Calculated properties

ordered Cd₀.₈Mg₀.₂S₀.₈Te₀.₂ [Imm2, orthorhombic]; PET-OMAD-S (machine-learned potential); polycrystalline shear modulus in the Voigt-Reuss-Hill approximation: 16.47 GPa; VRH Young's modulus: 44.92 GPa; ν (Hill average): 0.363; longitudinal sound speed in the polycrystalline material: 4.057 km s⁻¹; isotropic aggregate V_S: 1.879 km s⁻¹; θ_D from the mean sound velocity: 212.7 K
ordered In₀.₅Ga₀.₅Al₂Bi₂P [Cm, monoclinic]; LDA; ΔE_f: -0.05 eV atom⁻¹
Rb₄AuH₃ [Fmmm, orthorhombic]; PBEsol; V/N: 29.6 A^3/atom
Li₂HAsS₄ [P1, triclinic]; MACE-MPA-0 (machine-learned potential); wavenumber of the lowest-lying optical phonon at the Brillouin zone centre (negative if imaginary): 90.33 cm⁻¹
TaCrSi3C5 [P3m1]; PET-OMat-S (machine-learned potential) (remark: without LO-TO splitting); top zone-centre optical mode: 812 cm⁻¹
ordered Al₁.₅Ga₀.₅Se₃ [Cm, monoclinic], +3% biaxial strain in the (001) plane; PET-OMAD-S (machine-learned potential); E_strain: 8.402 meV/atom; mean in-plane stress (negative in compression): 1.602 GPa
Co₂Cu [P2/m, monoclinic]; EAM (force field); compression modulus: 161 GPa
Sc₃As₂Te [P-3m1, trigonal]; PBEsol; single-crystal elastic constant C33: 135.7 GPa; single-crystal elastic constant C44: 68.24 GPa; ν (Hill average): 0.236; longitudinal sound speed in the polycrystalline material: 5.401 km s⁻¹; isotropic aggregate V_S: 3.176 km s⁻¹; θ_D from the mean sound velocity: 377.6 K